First-principles data

[optB88-vdW] ordered Hf₁.₅Zr₀.₅Pd in P4mm, (110) slab, 4.6 Å film: electronic DOS in a window of about ±0.2 eV centered on the Fermi energy = 1.130 states/eV per atom
[r2SCAN] Pd₃Cu in P6₃/mmc, (0001) slab, 6.7 Å film: average nearest-neighbor distance ⟨d_NN⟩ = 2.672 Å, slab thickness d between the centres of the outermost atoms = 4.459 Å, minimum interatomic distance = 2.665 Å
[HSE06] MoIrAl in Imma, (001) surface, 11.2 Å film: calculated band gap = 0.00 eV
[HSE06] Ru₂CoAl₃ in P-3m1: electronic DOS in a window of about ±0.4 eV centered on the Fermi energy = 0.307 states/eV per atom
[PBEsol] MgLaSn in P6₃/mmc, neutral point defect V_La (site 1 of 2), 36-atom cell, from the pure elements: energy of formation = 3.04 eV
[HISS] ScTi₇In₂C₄P₂ in P3m1, middle pair: electronic DOS in a window of about ±0.4 eV centered on the Fermi energy = 0.343 states/eV per atom
[HSE06] Hf₆Al₂N in Fm-3m, (111) slab, 10.0 Å film (remark: doubtful: it includes the strain energy of another functional's geometry): γ_surf = 1.97 J/m^2
[r2SCAN] Ca₄YIn₅ in P4/mmm: formation energy from the elements = -0.59 eV/atom
[HSE06] Ti₄CuAl₅ in P3m1: electronic DOS in a window of about ±0.4 eV centered on the Fermi energy = 0.478 states/eV per atom
[r2SCAN] Y8CTe4Se3 in R-3m: electronic DOS in a window of about ±0.4 eV centered on the Fermi energy = 0.342 states/eV per atom
[HSE06] HfPt₉Zn₂ in P4/mmm, neutral point defect Bᵢ, 24-atom cell: electronic DOS in a window of about ±0.4 eV centered on the Fermi energy = 0.399 states/eV per atom
[r2SCAN+D3(BJ)] BaNb₄O₆ in Cmmm: electronic DOS in a window of about ±0.4 eV centered on the Fermi energy = 0.235 states/eV per atom
[r2SCAN] TaWSSe₃ in P-3m1, point defect I_Se (site 2 of 3), 1 in 18: electronic DOS in a window of about ±0.4 eV centered on the Fermi energy = 0.312 states/eV per atom
[SevenNet-l3i5 (machine-learned potential)] FeSeO4 in Pmn21 (remark: not the ground state; without LO-TO splitting): highest Γ-point phonon frequency = 861 cm-1
[r2SCAN] Sc₆IrSb₂ in P-62m: calculated band gap = 0.00 eV
[rVV10] Mo₃S₂SeTe₃ in Cm (remark: without LO-TO splitting): highest Γ-point phonon frequency = 378 cm-1